{"formula": "tetragonal HfRb2I5Cl", "sg": "I4mm, tetragonal", "xc": "SevenNet-0 (machine-learned potential)", "remark": "doubtful: the cell and its end members may not have kept one structure", "energy relative to the composition-weighted average of Rb2HfCl6 and Rb2HfI6 in their Fm-3m forms [meV/atom]": -3.301}